We ran r²SCAN ΔSCF on a carbon interstitial defect neighboring antimony on a lattice site in Si (charge -1, atom: Si with 1 C at 1.77 Å, 2 Si at 2.30 Å and 1 Sb at 2.63 Å, 1.8 Å from the defect) (remark: such values missed their lab check; one k-point can split like atoms by about 0.3 eV; the frozen core may make Si's shifts 10 to 20% too large) and found that its core-level Si 2p binding-energy shift (relative to the perfect crystal) is -0.23 eV, its initial-state part of the Si 2p shift (relative to the perfect crystal) is -0.15 eV and its final-state (screening) part of the Si 2p shift (relative to the perfect crystal) is -0.08 eV.
When the reaction S(surface) + H2O(g) → O(surface) + H2S(g) on O-doped monolayer MoS2, O substituting for S at 8.6 nm⁻² (in-plane supercell area: 1.40 nm2) is calculated with rev-vdW-DF2//r²SCAN+rVV10 (remark: not checked against measurements), the mean reaction energy (from zero up to this coverage) is 1.30 eV and the mean reaction energy (from 5.7 per nm² up to this coverage) is 1.45 eV.
When the surface reaction TaCl5* + H* → TaCl4* + HCl* on the Si-terminated TaSi2(10-12) surface is calculated with r²SCAN+rVV10//rev-vdW-DF2 (remark: the same calculation in rev-vdW-DF2 missed its lab check), the activation barrier from the separately adsorbed reactants is 1.78 eV.
We ran HSE06 on r²SCAN geometries on a Zn atom (bonded to 4 O; 2.37 Å from the defect) at an O vacancy (charge 0; the missing O was bonded to 4 Zn; nearest metals Zn at 1.5 Å, Zn at 1.6 Å, Zn at 2.3 Å, Zn at 2.4 Å and Zn at 3.6 Å) in a-GaZnO (Ga:Zn = 1:5) (remark: such values missed their lab check; a learned potential made the glass) and found that its quadrupole coupling C_Q of ⁶⁷Zn is 19.0 MHz.